Formula	Case	Functional	Remark	Nuclear quadrupole coupling constant C_Q of ⁶⁷Zn [MHz]
low-density a-InGaZnO₄ (ρ = 5.53 g/cm³)	Zn atom (bonded to 5 O at 1.94 to 2.49 Å), no defects, quench #6	r2SCAN with semicore states	such values missed their lab check; a learned potential made the glass	-18.0